| Compound | Symmetry | Case | Method | Remark | Result |
|---|---|---|---|---|---|
| zircon-type ZrSiO4 | - | Y atom occupying a Zr lattice site | r2SCAN with HSE06 band edges + a polaron self-interaction correction | this method missed its lab check on levels | zero-phonon energy for electron capture at a centre of charge 0 5.64 eV; lattice relaxation energy for electron capture by the 0 charge state 1.05 eV; average phonon energy ⟨ħω⟩ for electron trapping at a defect of charge 0 75 meV; Huang–Rhys factor S (lower bound, electron capture, q = 0) 13.9; classical NMP barrier (e⁻ capture, initial charge state 0) 5.04 eV; spectral width of the emission at T = 300 K (e⁻ capture, initial q = 0) 0.70 eV |
| decomposition of chemisorbed or physisorbed CH3CH2CH3 to surface-bound CH3CH2CH2 and H on Al/Co-terminated CoAl(110) | - | - | RPBE//rev-vdW-DF2 | - | TS energy vs. gas-phase reactant 1.09 eV |
| 3C-SiC | F-43m | Sb on Si's site, charge +1, no free-carrier scattering | HSE06 (partly with r2SCAN force constants) + T-matrix and Boltzmann transport | the same calculation in r2SCAN missed its lab check on dopants that give free carriers; the defect's scattering is probably a little low; may not be converged in the phonon mesh; from a small supercell, whose images affect the defect strongly | threshold defect concentration (10% decrease in lattice thermal conductivity κ_lat, 300 K) 1.7e+18 cm^-3; threshold defect concentration (50% decrease in lattice thermal conductivity κ_lat, 300 K) 5e+19 cm^-3 |
| decomposition of the HF adsorbate to F and H adatoms on molybdenum (110) | - | - | harmonic transition-state theory on r2SCAN+rVV10//rev-vdW-DF2 | the same calculation in rev-vdW-DF2 missed its lab check on barriers | log10 k_fwd (s⁻¹) at 200 °C 12.1; log10 k_fwd (s⁻¹) at 300 °C 12.1; log10 k_fwd (s⁻¹) at 400 °C 12.1; log10 k_b (s⁻¹ per site, unit coverages) at 300 °C -3.4; log10 of the reaction probability per incident gas molecule at 300 °C 0.0 |
| ruthenium segregated at the Mo(110)∥TiN(001) coincidence interface | - | 1 solute per 0.84 nm², 12:10 surface unit cell match, twist angle 26.2°, TiN strain -1.9% and -4.1% | r2SCAN meta-GGA | not checked against measurements; an idealized interface, with no sites tried inside the TiN; the fracture surfaces are metastable | free-surface segregation energy of a substitutional solute in bulk molybdenum, segregated to the TiN fracture surface (negative if bound) 2.55 eV |
| gaseous BiCl⁺ | - | doublet, cation of: bismuth monochloride | ωB97X-D3(BJ) | - | ZPE correction 0.026 eV; vibrational wavenumber in the harmonic approximation 426 cm-1 |
| zinc-blende ZnSe | No. 216 | N interstitial | DD-RSH-CAM | a lower state may be missing; this method missed its lab check | q_max (stable charge states) 1 e; minimum stable charge q_min -1 e |
| Co(tmeda)Cl adsorbed on Co/Si-terminated CoSi(100) precovered with 15.4 Si per nm² | - | 1.56 nm² cell, tmeda: tetramethylethylenediamine | r2SCAN+rVV10//rev-vdW-DF2 | the same calculation in rev-vdW-DF2 missed its lab check on clean surfaces; the surface itself rearranges; an adsorbed state may be short-lived; the layer is metastable; the slab's lower magnetic state isn't used | formation energy referenced to solid Co and gas-phase CH4, NH3, HCl and H2 4.03 eV |
| m-hafnium oxide | - | Ru interstitial, μ_tot(q = +4) = 2 μB, μ_tot(q = +3) = 1 μB | DD-r2SCAN | an unsure charge correction; such values missed their lab check | vertical emission energy for recombination of a conduction band electron with the defect in charge state +4 4.20 eV; vertical optical transition energy for electron ionization at q = +3 6.14 eV |
| the reaction COH* → OH* + C* on Si-terminated Mo3Si(110) | - | - | harmonic transition-state theory on optB88-vdW//rev-vdW-DF2 | the same calculation in rev-vdW-DF2 missed its lab check on barriers | log10 k_fwd (s⁻¹) at 200 °C 4.5; log10 k_fwd (s⁻¹) at 300 °C 5.9; log10 k_fwd (s⁻¹) at 400 °C 6.8; log10 k_b (s⁻¹ per site, unit coverages) at 300 °C 1.1 |
| aqueous [Sc(C4H4O6)(H2O)4]⁺ | - | pentagonal bipyramidal, singlet, ligand bound by 1 alcohol OH and 2 carboxyl O, protonated at alcohol O and coordinated alcohol O; ligand, in any protonation state: L-tartrate | B3LYP-D4/C-PCM with 12 explicit outer waters | - | mean Sc–O_carboxyl distance 2.131 angstrom; mean bond length from Sc to the ligand's alcohol OH 2.278 Å; average scandium–water bond length 2.195 angstrom; total number of HBs donated to the outer solvating waters 7; H-bond count with outer waters (solute as acceptor) 4 |
| the gas-phase dissociation WF4(OH) → WF3(OH) + F | - | - | B2GP-PLYP-D3(BJ)//ωB97X-D3(BJ) | not checked against measurements | bond dissociation energy at 0 K 4.83 eV |